Calculated properties

Crystal; Symmetry; Case; Theory; Result
monoclinic Ga2Ge2O7(010) slab; C2/m; outermost layer Ga, subsurface 2 O; r2SCAN meta-GGA; Ga surface-atom displacement along the outward normal, referenced to the slab center -0.43 Å
orthorhombic CdSbS2Cl; Pnma; Cl_S, site 4c at 0.24 0.25 0.33; r2SCAN with HSE06 band edges; PL band width W(300 K) for hole capture by the -1 state 0.56 eV
Sr2BN2F; Pnma; B vacancy; HSE06 hybrid DFT; "(2+/+) level relative to the valence band maximum 1.07 eV; (2+/+) level's depth below the conduction band minimum 2.67 eV; (+/0) level relative to the valence band maximum 2.58 eV; (+/0) level's depth below the conduction band minimum 1.16 eV; (0/−) level relative to the valence band maximum 2.87 eV; (0/−) level's depth below the conduction band minimum 0.87 eV"
cubic Sr2YSbO6; Fm-3m; -; r2SCAN meta-GGA; volume per atom 14.3 A^3/atom